With r2SCAN on HSE06 geometries, we obtain for the Li–Pt complex (Li_i–Pt_Si) in diamond cubic Si (charge state -1, S = 1, approximately Cs symmetry) (remark: the ground state is unsure; sensitive to the k-mesh) an integrated spin density summed over all Li sites of 0.04 electrons, an integrated spin density summed over all Pt sites of 0.45 electrons and an integrated spin density summed over all Si sites of 1.52 electrons.

Calculations on the Be–As complex (Be_C–As_C) in C [No. 227] (charge 0, spin 1/2, about C3v symmetry, nucleus: C with 4 C at 1.52 to 1.55 Å, 2.71 Å from the atom with the most spin, mean of 3 alike) with HSE06 yield a ¹³C hyperfine A-tensor eigenvalue closest to zero of 6.06 MHz, a middle principal component of the carbon-13 HFC tensor (ordered by magnitude) of 6.15 MHz, a ¹³C hyperfine tensor eigenvalue with the largest absolute value of 12.3 MHz and a core polarisation term of the ¹³C isotropic HFCC of -1.94 MHz.

Calculations on the F–vacancy complex (F_i–V_Ga) in wurtzite GaN [No. 186] (total magnetization (μB): 2 for q = 0, 1 for q = -1) with DD-r2SCAN (remark: the same atoms are lower as another defect; the spin is unsure) yield a generalized coordinate change ΔQ, charge states 0/-1 of 1.97 amu^½ Å and a largest atom displacement on changing charge state, 0/-1 of 0.22 Å.

With rev-vdW-DF2, we obtain for adsorbed MoO2Br2 + adsorbed H → adsorbed MoO2Br + adsorbed HBr on Si-terminated Mo5Si3(110) (remark: a much lower path may exist) a length of the breaking Mo-Br bond in the transition state of 3.07 Å, a Br–H distance in the transition state, forming bond of 1.48 Å, a ν_imag of the transition state (magnitude, slab frozen) of 15 1/cm, a net QTAIM charge on the adsorbate in the transition state of -0.66 e and a ZPE correction to the forward barrier of -0.04 eV.